Calculations on the band of the O-H stretch of weakly hydrogen-bonded OH bonded to Hf and Si (one mode per cell) at the reacting site after the step In-O-H* + HfCl4 → In-O-HfCl3* + HCl (earlier: InMe3 binds at O-H and loses Me as CH4, then H2O replaces the grafted group's Me with OH, releasing CH4 (twice)) on hydroxylated (101) face of α-cristobalite SiO2 with 4.9 OH nm⁻² present as single silanols (computational cell 1.6 nm² in area) with r²SCAN+rVV10 (remark: not checked against measurements; the product may have lower forms) yield an IR intensity per cell with the field normal to the surface of 4.5 km/mol.